At the r²SCAN level, Ra₄TiO₆ [Amm2, orthorhombic] shows a formation enthalpy of -2.89 eV atom⁻¹.
At the r2SCAN+rVV10 level, ScHf6N8 [Fm-3m] shows a formation enthalpy of -2.00 eV atom⁻¹.
According to r²SCAN, NaBi₇Cu₇TcO₈Se₈ [Pm, monoclinic] has a formation enthalpy of -0.75 eV atom⁻¹.
At the r²SCAN level, LiB₆N₄ [P-3, trigonal] shows a formation enthalpy of -0.89 eV atom⁻¹.
According to r2SCAN+rVV10, LaTh₂SbTe₂ [P-3m1, trigonal] has a formation enthalpy of -1.37 eV atom⁻¹.
According to r2SCAN+rVV10, Sr₃Ag₂S₄ [P6₃mc, hexagonal] has a formation enthalpy of -1.67 eV atom⁻¹.
At the r²SCAN level, Si₃₉C₄₁ [P-42m, tetragonal] shows a formation enthalpy of -0.25 eV atom⁻¹.
At the PBEsol level, KAgIn₂S₄ [I-42m, tetragonal] shows a formation enthalpy of -0.60 eV atom⁻¹.
According to r2SCAN+rVV10, LiInSn₂Sb₄ [I-42m, tetragonal] has a formation enthalpy of -0.14 eV atom⁻¹.
According to r2SCAN+rVV10, ordered In₀.₂₅Ga₀.₇₅Te [P3, trigonal] has a formation enthalpy of -0.40 eV atom⁻¹.
According to r2SCAN+U, Mg₃Ge₃V₂O₁₂ [C2/c, monoclinic] has a formation enthalpy of -2.40 eV atom⁻¹.
At the r²SCAN level, Ca₄MnSi₃ [I4/mcm, tetragonal] shows a formation enthalpy of -0.45 eV atom⁻¹.